Calculated properties

1. NiBi (space group Cmcm), (100) surface, 7.4 Å film: MS-PBEl vacuum work function 4.09 eV
2. TiMoAl4, slab cut parallel to the (001) plane, t_film ≈ 12 Å, surface ∥ parent {001}_tet: PBEsol vacuum work function 4.30 eV